Nb11WB12 [Amm2]; DFT (r2SCAN); formation energy: -0.82 eV per atom
Hf₇Nb₂C₈As₂ [P-3m1]; r2SCAN+rVV10; V/N: 13.3 Å³ per atom
Sb₂O₅ [Pnn2]; hybrid DFT (HSE06); formation energy: -1.19 eV per atom; vs expt.: Sb2O5 (C2/c): formation enthalpy -232 kcal/mol (298 K)
WSi (110) [P4/mmm]; DFT (r2SCAN); work function Φ: 4.60 eV
MoCr₂C₂ [Pnma]; DFT (r2SCAN); largest atomic magnetic moment: 1.29 μB; μ0M: 0.00 T; unsigned degree of spin polarisation at EF: 0.00 %; energetic preference for ferromagnetism over the lowest-lying alternative ordering: -10 meV per magnetic atom
Ca7Cu16NiO32 [P2]; r2SCAN+U; ρ_calc: 5.15 g/cm3; decomposition energy ΔEd (compound minus competing phases): 22 meV atom⁻¹
Gd₂Si₂O₇ [Pnma], ion: Cu, by: interstitial, directions: 1; r2SCAN (on a learned potential's structures, which DFT didn't relax again where its forces were small, with any size correction from that potential's own relaxations); lowest energy barrier for long-range migration of interstitial Cu: 1.60 eV
Ba₂AsF [P2₁/c]; HSE06+D3; formation energy: -2.36 eV per atom
ordered TbSe₀.₅S₀.₅ [R3m]; DFT (r2SCAN); V/N: 22.8 Å³ per atom
Cu5SbSiS7 [P1]; DFT (r2SCAN); modulus of elasticity in shear: 30 GPa; Young's modulus of elasticity: 80 GPa
Pb₇SnTe₈ (120) [P-1]; r2SCAN+rVV10; γ_surf: 0.32 J/m²
NbGaSi (101) [Cmcm]; DFT (r2SCAN); work function Φ: 4.26 eV